SnGeO3 [#148] | evGW0 | computed band gap 4.36 eV
Ni3InN [Pm-3m], (210) surface, no spin | r2SCAN meta-GGA | work function 4.63 eV